Computed values

According to r2SCAN+SOC, Cs₅AuAs₂ (R3̄m, #166) has a mean electron mass of 0.48 m_e.

At the HSE06 level, HfTi₂GeO₈ (Immm, #71) shows a theoretical smallest direct gap of 3.516 eV.